Simulation summary

We ran DFT (r2SCAN) on defect chalcopyrite mercury gallium telluride and found that its magnetic moment is 0.00 μB/atom.
We ran hybrid DFT (HSE06) on tetragonal In2CuPS2 (I-4m2) and found that its theoretical band gap is 1.04 eV.
When the (210) face of cubic PaTlO3 (Pm-3m) is calculated with DFT (r2SCAN), the surface formation energy is 0.94 J/m².
When tetragonal Al2Y4O (I4/mmm) is calculated with DFT (r2SCAN), the K_0 is 71 GPa.
We ran DFT (r2SCAN) on LaRhCu (Imma) and found that its mass per unit volume is 9.23 g cm⁻³, its E_hull (compound itself excluded from the hull) is 60 meV/atom, its cohesive energy per atom is 4.92 eV atom⁻¹ and its DOS at E_F is 0.40 per eV per atom.
We ran r²SCAN+rVV10 on trigonal barium antimonate (P-31m) and found that its K_0 is 100 GPa.
We ran r²SCAN+U on tetragonal SnCrSbO6 (P4_2nm) and found that its mass per unit volume is 6.38 g cm⁻³ and its E_hull (compound itself excluded from the hull) is -4 meV/atom.
We ran HSE06+D3 on Sm2H4Se (R-3m) (remark: 4f levels left out) and found that its theoretical band gap is 1.91 eV.
When tetragonal SnFeAg2Te4 (I-42m) (temperature: 300) is calculated with Boltzmann equation in PET-OMat, on a structure that the potential relaxed and DFT didn't, the ratio of coherences' conductivity κ_C to total lattice thermal conductivity at 300 K (Boltzmann equation, machine-learned force field) is 3.61 %, the relative weight of the four-phonon channel in the scattering of phonons that carry heat, from MLIP-based Boltzmann transport at 300 K is 27.1 %, the cutoff MFP giving half of the total lattice thermal conductivity at 300 K by the BTE with a machine-learned force field is 71.0 nm, the lattice contribution to the a-axis thermal conductivity at 300 K (MLFF + BTE) is 2.04 W/m-K, the phononic thermal conductivity κ_ph parallel to the crystallographic b axis at 300 K from the BTE with a machine learning potential (MLP) is 2.04 W/m-K and the MLIP-based BTE lattice thermal conductivity along c at 300 K is 1.87 W/m-K.
We ran Meep, on r²SCAN+U with the gap of HSE06 on double perovskite strontium copper tellurate and found that its wire-grid PER at 365 nm is 0.0 dB and its wire grid polarizer transmission (365 nm) is 96 %.
When tetragonal Pt2NiNdSi (P4mm) is calculated with r²SCAN with the coupling to phonons, the electronic specific heat coefficient γ calculated with r2SCAN is 8.01 mJ/(mol K²).
When tetragonal Si2BP (I-42d) is calculated with r²SCAN's bands fitted to HSE06's (with spin-orbit coupling), the E_CBM − E_VBM of the bands used (HSE06+SOC) is 0.93 eV.
When tetragonal Pb4TlSe5 (I4/mmm) is calculated with DFT (r2SCAN), the V/N is 29.1 Å3/atom.
We ran DFT (PBEsol) on tetragonal Sc4SiSe3 (I4/mmm) and found that its bulk resistivity at room temperature is 22.4 μΩ·cm.
When orthorhombic AlZnAsSe (Pmm2) is calculated with an optimally tuned hybrid with spin-orbit coupling, the theoretical band gap is 2.23 eV.
When BaBiZnF7 (P21/c) is calculated with r²SCAN+rVV10, the theoretical band gap is 5.71 eV.
When K3Ni2F7 (I4/mmm) is calculated with r²SCAN+U, the modulus of rigidity is 32 GPa and the modulus of elasticity in tension is 82 GPa.
We ran hybrid DFT (HSE06) on monoclinic SnMgAsP (Cc) and found that its theoretical band gap is 1.69 eV.
When cubic Al3GaAs4 (P-43m) is calculated with HSEsol, the electronic dielectric constant is 8.82, the lowest optical phonon frequency at Γ is 90 1/cm and the ω_max(Γ) with LO–TO splitting is 403 1/cm.
We ran DFT (r2SCAN) on rhombohedral ZnPdLi5 (R3m) and found that its transport spin polarization (negative if minority spins dominate) is 0.00 %, its lowest plasma frequency ω_p along any direction is 5.48 eV, its ħω_p (largest principal component) is 6.09 eV, its ρλ product is 12.0 10⁻¹⁶ Ω m², its best-axis ρλ product is 11.0 10⁻¹⁶ Ω m² and its resistivity–mean free path product along the least favorable axis is 12.6 10⁻¹⁶ Ω m².
When Ti2ReHg (P4/mmm) is calculated with r²SCAN+rVV10, the modulus of rigidity is 76 GPa and the modulus of elasticity in tension is 197 GPa.
We ran r²SCAN+rVV10 on rhombohedral Pb2SeS (R-3m) and found that its V/N is 27.6 Å3/atom.
We ran Boltzmann equation in r²SCAN+rVV10 on GaAlSb2 (P-4m2) and found that its off-diagonal fraction κ_OD/κ_L at 300 K (BTE, r2SCAN) is 0.08 %, its ratio of largest to smallest principal lattice thermal conductivity at 300 K from the phonon Boltzmann equation at the r²SCAN level is 1.13, its 300 K lattice thermal conductivity (LTC) in the lowest-κ direction from r2SCAN Boltzmann transport calculations is 38.25 W/m-K, its mean relative phonon linewidth at 300 K (BTE, r2SCAN) is 0.42 % and its direction-averaged lattice contribution to the thermal conductivity at 300 K from Boltzmann transport theory at the r2SCAN level is 41.56 W/m-K.
When YPdAg2 (I4/mmm) is calculated with DFT (r2SCAN), the magnetic moment is 0.00 μB/atom.
We ran isotropic Eliashberg theory in r²SCAN on cubic Ga12Mo (Im-3m) and found that its r2SCAN superconducting transition temperature from isotropic Eliashberg theory including any spin-orbit correction is 0.0 K.
When hexagonal Ni6ScGe6 (P6/mmm) is calculated with DFT (r2SCAN), the enthalpy of formation is -0.36 eV atom⁻¹.
We ran DFT (r2SCAN) on cubic Fe3W3N (Fd-3m) and found that its mass per unit volume is 14.23 g cm⁻³, its E_hull (compound itself excluded from the hull) is 90 meV/atom, its cohesive energy per atom is 6.15 eV atom⁻¹ and its DOS at E_F is 0.68 per eV per atom.
When Cd2Ge2Sb3P (C2) is calculated with r²SCAN+rVV10, the V/N is 28.6 Å3/atom.
We ran r²SCAN, for the best-conducting or the mean polarisation on tetragonal Cu2ThSi2 (I4/mmm) (remark: above a zero of ε1 at 0.95 eV that is too damped to count) and found that its energy ħω_pl of the lowest plasma resonance (highest-conductivity or mean polarisation) is 15.92 eV.
When rhombohedral CsKB2H8 (R-3m) is calculated with strained cells' stresses (r²SCAN), the AMSET input longitudinal modulus is 24 GPa.
We ran DFT (r2SCAN) on tetragonal RuBaO4 (I4_1/a) and found that its modulus of rigidity is 21 GPa and its modulus of elasticity in tension is 56 GPa.
When tetragonal Sc2SeS (P4/mmm) is calculated with r²SCAN, from the Fermi surface, the average plasma frequency ω_p is 6.13 eV.